amorphous InGaO_x (In/Ga = 2/1), Ga atom (with a share of the trapped electrons; neighbours O at 1.88, 1.94 and 1.95 Å; nearest metal In at 2.73 Å; 1.62 Å from the defect) at an O vacancy holding one H (charge -1; as H on metal; the missing O was bonded to 2 In and 1 Ga; nearest metals Ga at 1.6 Å, In at 1.9 Å, In at 2.4 Å, In at 3.1 Å and Ga at 3.1 Å); r²SCAN ΔSCF (remark: not checked against measurements; a learned potential made the glass; metals trap two of the electrons, and in HSE06 such forms are almost never as stable as charge +1; without the cell's charged background, about 0.2 eV higher per unit of positive charge); core-level Ga 2p binding-energy shift (relative to its element's mean in the defect-free film): -0.51 eV
amorphous InGaZnO4 cooled from the melt at 3 K/ps, Ga atom (neighbours O at 1.83, 1.86, 1.88 and 1.91 Å; nearest metal Ga at 2.84 Å; 2.13 Å from the defect) at an O vacancy (charge +2; the missing O was bonded to 1 Ga and 2 Zn; nearest metals Zn at 2.1 Å, Ga at 2.1 Å, Zn at 2.9 Å, In at 2.9 Å and Ga at 3.1 Å); HSE06 ΔSCF on r²SCAN geometries (remark: not checked against measurements; a learned potential made the glass; includes a lasting rearrangement of the glass; without the cell's charged background, about 0.2 eV higher per unit of positive charge); core-level Ga 2p binding-energy shift (relative to its element's mean in the defect-free film): 0.53 eV